Calculated properties

r2SCAN gives an O atom (bonded to 1 In and 2 Ga; 2.02 Å from the defect) at an O vacancy (charge +2; the missing O was bonded to 1 In, 2 Ga and 1 Zn; nearest metals Ga at 2.2 Å, Ga at 2.2 Å, In at 2.3 Å, Zn at 2.7 Å and In at 3.3 Å) in am-InGaZnO4 (remark: not checked against measurements; a learned potential made the glass; without the cell's charged background, about 0.2 eV higher per unit of positive charge; with the core hole its sign may differ) an initial-state O 1s core-level binding energy shift relative to the O average in the defect-free film of 0.06 eV and an O 1s binding energy shift in the initial-state approximation, relative to the same atom without the defect of 0.17 eV.